DFT results

Al₂In₃P₃Sb₂ (Imm2, No. 44), uniaxial [100] strain of -0.5%; HSE06; calculated Eg 1.17 eV
WSnO₅ (C2, No. 5), uniaxial [010] strain of +1%; MS2; harmonic average of the effective mass of holes over crystal directions 3.051 m_0
Mo₂WV₂ (R-3m, No. 166); PET-OMat-S (machine-learned potential); lowest q = 0 optical phonon frequency ν_opt (minus sign if imaginary) 171.5 cm^-1
Co7Al (Fm-3m); r2SCAN (remark: doubtful: it includes the strain energy of another functional's geometry); E_f -0.08 eV atom⁻¹